{"compound": "Au2Co2TeO6", "space_group": "C2/m", "system": "(010) in-plane biaxial strain of +4.5%, no out-of-plane cell relaxation", "method": "PBEsol", "N(E) within ~0.4 eV of EF [states/eV per atom]": 0.598, "near-EF spin polarization [%]": -62.09, "largest on-site spin moment [μ_B]": 2.536, "E_strain [meV atom⁻¹]": 39.02, "mean in-plane stress σ∥ (positive = tensile) [GPa]": 9.478}